Calculated properties

compound	symmetry	system	theory	result
stannite Cu₂HgGeS₄	-	vanadium replacing Ge, 1 in 4	r²SCAN	net spin magnetization integrated over the cell 0.999 μ_B; max. atomic spin moment ms 1.252 μ_B
Ag₅Sn	-	(010)-cut slab, about 9 Å thick ({110} on the underlying cubic axes), with Cu for the outermost Ag	GGA-PBEsol	DOS within ~0.2 eV of EF 0.252 states/eV per atom
Ca₂Pb	No. 62	(100)-oriented surface, 18.4 Å film	HSE	conduction band minimum below the vacuum level 2.28 eV
Y₂GeMoO₈	No. 82	In replacing Ge (In_Ge), 1 in 4	GGA-PBEsol	ΔE_sub 3.31 eV